Computed values

| crystal | symmetry | case | method | result |
|---|---|---|---|---|
| In₃Pt₂ | #164 | - | DFT-HSE06 | density of states within about 0.2 eV of the Fermi level 0.186 states/eV per atom; shear modulus (Hill average) 48.54 GPa; Young's modulus (Hill average) 129.2 GPa; elastic constant C11 178.2 GPa; elastic constant C12 95.45 GPa; elastic constant C13 91.45 GPa |
| Zr₂Hf₃N₄ | #12 | (001) in-plane biaxial strain of -1.2% | DFT-PBEsol | density of states within about 0.2 eV of the Fermi level 0.340 states/eV per atom; energy relative to the unstrained cell 5.452 meV/atom; mean in-plane stress, positive in tension -5.777 GPa |
| Al₅NiMn₄ | #123 | (100) in-plane biaxial strain of -1% | DFT-PBEsol | density of states within about 0.2 eV of the Fermi level 0.511 states/eV per atom; spin polarisation near the Fermi level -32.27 %; largest spin moment on one atom 2.194 μB; energy relative to the unstrained cell 2.117 meV/atom; mean in-plane stress, positive in tension -2.863 GPa |
| V4Ru3Co | P4/mmm | - | DFT-PBEsol | density of states within about 0.2 eV of the Fermi level 1.297 states/eV per atom; spin polarisation near the Fermi level -13.85 %; largest spin moment on one atom 0.965 μB |
| YTiF6 | Fm-3m | - | DFT (LDA) | density of states within about 0.2 eV of the Fermi level 0.885 states/eV per atom; spin polarisation near the Fermi level 100 %; largest spin moment on one atom 0.690 μB |
| Al₄Co₅Fe | #123 | - | PBEsol+SOC | density of states within about 0.2 eV of the Fermi level 0.445 states/eV per atom; largest spin moment on one atom 2.758 μB; largest orbital moment on one atom, in size 0.051 μB |
| MnP-type PdGe | #62 | (001) biaxial strain, ε_∥ = -3.6%, ε_⊥ = 0 | BEEF-vdW | density of states within about 0.2 eV of the Fermi level 0.277 states/eV per atom; energy relative to the unstrained cell 37.09 meV/atom; mean in-plane stress, positive in tension -10.42 GPa |
| PdIn5 | P4/mmm | +1.5% uniaxial strain along [110] | OFR2 | density of states within about 0.2 eV of the Fermi level 0.381 states/eV per atom |